DFT results

Calculations on Br on Te's site next to a vacancy of Cd in zinc-blende CdTe (space group F-43m) (charge -1) with DFT (r2SCAN) (remark: such values missed their lab check, which had only other elements) yield an initial-state contribution to the Te 3d XPS binding-energy shift from the pristine crystal, averaged over 3 atoms 3.4 Å from the defect centre of -0.74 eV, an initial-state contribution to the Cd 3d XPS binding-energy shift from the pristine crystal, averaged over 3 atoms 3.6 Å from the defect centre of -0.05 eV, an initial-state contribution to the Cd 3d XPS binding-energy shift from the pristine crystal, averaged over 4 atoms 4.8 Å from the defect centre of -0.38 eV, an initial-state contribution to the Te 3d XPS binding-energy shift from the pristine crystal, averaged over 3 atoms 5.7 Å from the defect centre of -0.09 eV and an initial-state contribution to the Cd 3d XPS binding-energy shift from the pristine crystal, averaged over 3 atoms 5.8 Å from the defect centre of -0.42 eV.